Computed values

| crystal | symmetry | case | functional | remark | result |
|---|---|---|---|---|---|
| process e⁻ + CF2BrCF2Br → CF2BrCFBr⁻ + F (DEA, gas phase, product anion as loosely associated fragments) | - | parent molecule: 1,2-dibromotetrafluoroethane | B2GP-PLYP-D3(BJ)//ωB97X-D3(BJ) | not checked against measurements | minimum energy thermochemically required for the reaction at 0 K 1.89 eV |
| Cl_Ni at the (111) twin boundary of MnP-type NiSi | - | one solute atom per 1.14 nm² | RPBE | not checked against measurements; the cut leaves faces that lie above the crystal's plain ones | Rice-Wang change in work of separation per solute atom, solute left in its as-cleaved position (negative if embrittling) -4.22 eV |
| reaction Ir(acac)3* → Ir(CH3C(O)CC(CH3)O)(acac)2* + H* on Ir(111) precovered with 23.6 B per nm² | - | 1.61 nm² cell, acac: acetylacetonate | harmonic transition-state theory on optB88-vdW//rev-vdW-DF2 | the same calculation in rev-vdW-DF2 missed its lab check on clean surfaces' barriers; the search may have missed a lower arrangement of the layer | decadic logarithm of the forward rate coefficient in s⁻¹ at 200 °C -3.1; decadic logarithm of the forward rate coefficient in s⁻¹ at 300 °C -0.3; decadic logarithm of the forward rate coefficient in s⁻¹ at 400 °C 1.7; log10 of the reaction probability per incident gas molecule at 300 °C -4.9 |
| monoclinic Ga1 In1 O4 Zn1 | P2/m, monoclinic | Re incorporated on the Ga sublattice (ReGa), with its cations ordered, in its lowest form at each charge | DFT (r2SCAN) | not checked against measurements | charge-state +3 relaxation volume, Fermi level pinned to the valence band edge 16.5 Å^3; relaxation volume ΔV_rel of the +3 charge state, Fermi energy at the conduction band edge 26.0 Å^3 |
| bare W(110) | - | reaction Hf(NEtMe)4 → Hf(NEtMe)3* + NEtMe* (Hf(NEtMe)4 = tetrakis(ethylmethylamido)hafnium) at a full inhibitor layer of trimethoxy(propyl)silane (bound by Si(nPr)(OMe)3 → SiC5H13O2* + CH2O* + ½ H2; 2.0 per nm²), 1.48 nm² cell, gas at 10 Pa | transition-state theory on rev-vdW-DF2//r2SCAN+rVV10 | not checked against measurements; from a constrained structure, not a true saddle; the inhibitors move aside, over an unknown barrier; with estimated vibrations | log10(k/s⁻¹) from the adsorbed state at 250 °C -30.4 |
| polar orthorhombic (Pca21) HfO2 with Gd on 6.25% of the cation sites and compensating vacancies on 1.56% of the O sites | - | (001) film at 0% biaxial strain, one quasi-random Hf30Gd2O63 cell | r2SCAN+rVV10 | not checked against measurements | a-axis lattice constant 5.251 Å; cell parameter b 5.036 Å; lattice parameter c 5.077 Å |
| Ga2O3 in the amorphous phase | - | Ga atom (bonded to 5 O; 3.10 Å from the defect) at interstitial H (charge +1; as a hydroxyl; nearest metals Ga at 2.4 Å, Ga at 2.6 Å, Ga at 2.6 Å, Ga at 3.1 Å and Ga at 3.4 Å) | HSE06 on r2SCAN geometries | such values missed their lab check; a learned potential made the glass; includes a lasting rearrangement of the glass | ⁷¹Ga quadrupolar coupling constant C_Q -16.6 MHz |
| chlorine-passivated germanium (001) surface with 2×1 periodicity | - | reaction Si (second layer) + Ge (top layer) → Si (top layer) + Ge (second layer) (direct exchange between the top two layers; the two bonded atoms swap places directly, with no adatom or vacancy to help), 2.56 nm² cell | r2SCAN+rVV10 | - | zero-point energy correction to the activation energy -0.03 eV; ΔE_ZPE of the reaction 0.00 eV |
| pristine Ru(0001) slab | - | band of the C-C stretch of CH3 bonded to C (mixed with the skeletal bend at Ru bonded to C and 9 Ru; one mode per cell) at the reacting site before the step Et* + H* → C2H6 (earlier: C2H6 dissociates at a bond to H), 1.0 nm² cell | DFT-PBEsol | - | mean bond length ⟨r⟩ of the stretching bonds 1.533 Å |
| methylated amorphous SiO2 (a model of SiOCH), with 2.8 Si-CH3 and 1.4 OH per nm², carrying the product of O-H* + Ru(C6H6)(chd) → O-Ru(C6H6)(chd·H)* | - | reaction Ru(C6H6)(chd·H)* + H2 → RuH(C6H6)* + chd·H2, 1.45 nm² cell | r2SCAN+rVV10 | not checked against measurements; one patch of a glass that a learned potential made; the slab may have a lower form | adsorbed-product state energy with respect to the isolated reactants -0.53 eV; reaction energy including product desorption, relative to the separated reactants 0.90 eV; overall reaction energy, separated reactants to separated products (annealed surface) 0.66 eV; product desorption energy 1.43 eV |
| a-In–Ga–Zn–O with cation ratio In:Ga:Zn = 5:1:6 | - | In atom (with a share of the trapped electrons; neighbours O at 2.07, 2.20 and 2.41 Å; H at 2.19 Å; nearest metal Zn at 2.61 Å; 2.18 Å from the defect) at an O vacancy holding one H (charge -1; as H on metal; the missing O was bonded to 1 In, 1 Ga and 1 Zn; nearest metals Ga at 1.6 Å, In at 2.2 Å, Zn at 2.9 Å, In at 3.3 Å and In at 3.5 Å) | DFT (r2SCAN) | such values missed their lab check, which had only other elements; a learned potential made the glass; it may ionize in a larger cell; metals trap two of the electrons, and in HSE06 such forms are almost never as stable as charge +1 | C_Q(¹¹⁵In) -287 MHz; EFG asymmetry parameter η 0.47 |
| h-BN | - | S incorporated on the N sublattice (SN) | hybrid DFT (HSE06) | this method missed its lab check on levels | emission bandwidth at 300 K for hole capture by a center of charge 0 0.59 eV |
| gaseous ZnCl(OEt) | - | name: chloro(ethoxo)zinc | r2SCAN-D4//ωB97X-D3(BJ) | not checked against measurements | vertical IP 9.49 eV; adiabatic IP 9.27 eV; electron affinity (adiabatic) 0.86 eV; anion vertical electron detachment energy (VEDE) 2.25 eV |
| reaction N2H4* → 2 NH2* on Mo(110) precovered with 1.1 PhEt per nm² | - | 1.75 nm² cell, PhEt: ethylbenzene | harmonic transition-state theory on RPBE//rev-vdW-DF2 | - | decadic logarithm of the forward rate coefficient in s⁻¹ at 200 °C 10.9; decadic logarithm of the forward rate coefficient in s⁻¹ at 300 °C 11.4; decadic logarithm of the forward rate coefficient in s⁻¹ at 400 °C 11.7; log10 of the site-normalized backward rate constant in s⁻¹ at unit coverages, 300 °C -12.7 |
| cubic Hf1 N1 | Fm-3m, cubic | interstitial Mo diffusion | PBEsol on r2SCAN geometries | not checked against measurements | activation energy for migration in three dimensions 1.53 eV; E_sol of Mo at the highest saddle point (μ_Mo = E_bulk) 12.22 eV |
| Mo3/Al(111) | - | - | r2SCAN+rVV10 | this method missed its lab check; reactions weren't searched for, so a lower one may exist | energy of the configuration with broken surface bonds relative to the lowest-energy intact one -2.17 eV |
| cubic N1 Ti1 | Fm-3m, cubic | [011]-oriented step edge on the (100) face, unreconstructed, one layer high, from the vicinal (3 -1 1) surface with terraces 4.5 Å wide, second lowest-energy edge termination in PBEsol at midway chemical potentials, whose least coordinated atom is Ti with 3 neighbours, with 0.5 fewer N atoms per period than the crystal and its terraces would have | r2SCAN+rVV10 on rescaled PBEsol geometries | this method missed its lab check; run without spin, though a magnetic state lies lower | formation energy per step period at the center of the chemical potential range bounded by the pure elements 1568 meV; E_step per unit length (μ midway between the pure-element limits) 523.8 meV/Å; step energy per repeat unit under Ti-rich conditions (Δμ_Ti = 0 relative to elemental Ti) 546 meV; step energy per repeat unit under N-rich conditions (Δμ_N = 0 relative to elemental N) 2591 meV |
| ferroelectric LiNbO3 | - | In incorporated on the Li sublattice (InLi) | DD-RSH-CAM | - | charge-state transition level (+/2+) referenced to the VBM 5.12 eV; charge-state transition level (+/2+) under the CBM 1.17 eV |
| clean (111) surface of copper | - | reaction C4H10N* + H2O → BuNH2 + OH* at a full inhibitor layer of butylamine (bound by BuNH2 → C4H10N* + ½ H2; 6.1 per nm²), 1.48 nm² cell | r2SCAN+rVV10 | an unconfirmed saddle | q_B(reacting N, TS) from Bader charge analysis -1.16 e; q_B(reacting O, TS) from Bader charge analysis -1.24 e; q_B(reacting H, TS) from Bader charge analysis 0.59 e |
| methylated silica glass (SiCOH) with three Si atoms for every two methyl groups (simulation cell Si27C18O45H54) | - | reaction Si-CH3 + CH3OH → Si-OCH3 + CH4 of one molecule with one Si-CH3 bond, at one 1.83 Å bond picked as typical, with the attacked Si bonded to 3 O and 1 C, and the leaving C to 3 H and 1 Si at angles of 109°, 111° and 112° to the bond | r2SCAN on r2SCAN+rVV10 geometries | the same calculation in r2SCAN+rVV10 missed its lab check on reaction energies; the glass is a bond-switching model | reaction energy (relative to the gas-phase molecule and pristine glass, by-product in the gas phase, negative if exothermic) -1.21 eV |
| HCl/wz-ZnO(10-10) adsorption system (0.7 molecules nm⁻², initially bare surface) | - | 1.34 nm² cell | rev-vdW-DF2//r2SCAN+rVV10 | - | vacuum level shift relative to the unmodified surface, referenced to the electrostatic potential deep in the slab 0.09 eV |
| pseudomorphic Cu on Pd(110) | - | - | r2SCAN+rVV10 | - | equibiaxial mismatch strain ε_xx = ε_yy relative to the film's own fcc (110) (tensile > 0) 9.3 % |
| H_O (one H on an O site) in amorphous In-Ga-Zn oxide with In:Ga:Zn = 1:2:1 | - | mean over sites, Fermi level at the conduction band minimum, against ½O2 and ½H2 | DD-PBE0 | a learned potential made the glass; not checked against measurements; some of its traps are shallow in r2SCAN, and may ionise in a larger cell | defect formation energy, q = -1 3.98 eV |
| one fluorine atom introduced into the amorphous W2N structure | - | in one cell, at the highest saddle of the easiest endless path, with nearby atoms W 2.07, N 2.24, N 2.27, N 2.35, W 2.49 Å away, without zero-point energy | PBEsol on rescaled r2SCAN geometries | not checked against measurements; the glass itself settled at a site, which makes this unsure; a most stable site has a host atom moved to another place, and a lower one may have been missed; for H in metallic glasses such barriers are mostly above the measured ones; a learned potential made the glass | activation energy for diffusion 3.25 eV |
| reaction Si(OH)(NH2)2(OSiH3) + H2O → Si(OH)2(NH2)2 + SiH3(OH) in aqueous solution | - | undissociated molecules at 1 mol/L in pure water, no explicit solvent | PBE0-D3(BJ)/SMD//B3LYP-D4 | checked against only a few measurements | free-energy change ΔG from reactants to products at 25 °C 7.1 kJ/mol |
| clean Si-Co-Si trilayer-terminated CoSi2(111) | - | C atom (bonded to 3 H and Pt; 5.5 Å above the adsorbate-free surface's top heavy atom; one of 2 alike) of intact adsorbed Pt(MeCp)Me3, coverage 0.91 per nm² | RPBE ΔSCF on r2SCAN+rVV10 geometries | not checked against measurements; a charge-transfer final state, so the main line may lie higher | ΔE_B(C 1s) relative to C bound to 3 H and Pt in Pt(MeCp)Me3 vapor, vacuum-referenced by adding the adsorbate-free surface's work function 0.15 eV |
| HfO2 (Pca2₁) doped with Sn at 6.25% of the cation sublattice | - | (001) film at -2% biaxial strain, one quasi-random Hf30Sn2O64 cell, single domain, axis 1 the long one and 3 along the polarization as counted from fluorite | DFT-PBEsol | not checked against measurements | elastic stiffness constant C44 95 GPa; elastic stiffness constant C55 100 GPa; elastic stiffness constant C66 149 GPa |
| isolated slab with 4 metal-atom layers built from bulk P21/c ZrO2 in the (-111) orientation | - | bare | one-shot HSE06 on r2SCAN+rVV10 orbitals and geometries | not checked against measurements | E_surf (mean of both faces) 1.0 J/m2; energy with respect to the bulk monoclinic (P21/c) phase 360.9 meV per cation |
| non-crystalline HfO2 with 6.7 surface OH groups per square nanometer | - | (cyclopentadienyl)tris(dimethylamido)hafnium adsorbed on a full inhibitor layer of hexanethiol (bound by HexSH + OH* → C6H13S* + H2O; 4.2 per nm²), 1.19 nm² cell, gas at 10 Pa | transition-state theory on ωB97M-V//r2SCAN+rVV10 | not checked against measurements; one patch of a glass that a learned potential made; with estimated vibrations | log10 θ_eq of the intact molecule at 250 °C, neglecting reactions -8.3 |
| splitting of adsorbed Ta(NH3)I into adsorbed Ta(NH2)I and one hydrogen adatom on the nitrogen-terminated (10-11) plane of epsilon-phase TaN | - | - | RPBE//rev-vdW-DF2 | the barrier may be too low, as DFT didn't follow the whole path | energy barrier for the surface reaction from the adsorbed initial state 0.75 eV |
| aqueous-phase deprotonation step [WOF3(OH)(H2O)] → [WO2F3(H2O)]⁻ + H⁺ | - | - | DLPNO-CCSD(T)/CBS//B3LYP-D4 plus ωB97M-V/SMD solvation with no outer waters and a literature proton hydration energy | the same calculation in ωB97M-V/SMD missed its lab check; the method's mean absolute error on like measurements is 4.4 log units | −log₁₀ K_a (T = 25 °C) -5.4 |
| OH/H-terminated Si(100)-(2×1), one of each per dimer, with all OH groups on the same side of the dimer row | - | reaction O-H* + GaMe3 → O-GaMe2* + CH4 (first ligand exchange), 1.18 nm² cell | transition-state theory on r2SCAN+rVV10 | this method missed its lab check on barriers | lg(r/s⁻¹) per free surface site, gas → TS, 1 Torr, 100 °C 0.9; lg(r/s⁻¹) per free surface site, gas → TS, 1 Torr, 200 °C 0.7; lg(r/s⁻¹) per free surface site, gas → TS, 1 Torr, 300 °C 0.7; lg(r/s⁻¹) per free surface site, gas → TS, 1 Torr, 400 °C 0.6; base-10 logarithm of the rate constant (s⁻¹) at 100 °C, with the adsorbed state as the initial state 2.6; base-10 logarithm of the rate constant (s⁻¹) at 200 °C, with the adsorbed state as the initial state 4.8 |